We ran r2SCAN+rVV10 on CsCuUTe₄ [P2₁/m] and found that its electrons per atom (filled shells, Cs 5p) is 6.0, its band centre from the Fermi level (filled shells, Cs 5p) is -8.66 eV, its electrons per atom (filled shells, Cu 3d) is 9.7, its band centre from the Fermi level (filled shells, Cu 3d) is -2.54 eV, its electrons per atom (filled shells, U 6d) is 2.6 and its electrons per atom (filled shells, U 5f) is 2.9.